MACE-MPA-0 (machine-learned potential) run on Cu₂MgGeS₂Se₂ in C2, No. 5 finished: lowest zone-center optical phonon frequency (negative if imaginary) = 66.57 cm⁻¹